r2SCAN+rVV10 gives a shorted capacitor of wurtzite GaN (0001) between IrO2-ended SrIrO3(001) electrodes (8 cation planes thick, cubic perovskite SrIrO3 strained to fit the film, single domain, at the interface that the polarization points toward) (remark: not checked against measurements; an electrode reconstructed; an interface reacted) an interfacial Ga–O contact density (Ga in the film, O in the electrode) of 7.6 per nm², a minimum distance between Ga in the film and O in the electrode of 1.88 Å, an avg. contact length, film Ga to electrode O of 1.91 Å, an interfacial Ga–Ir contact density (Ga in the film, Ir in the electrode) of 13.9 per nm², a minimum distance between Ga in the film and Ir in the electrode of 2.43 Å and an avg. contact length, film Ga to electrode Ir of 2.83 Å.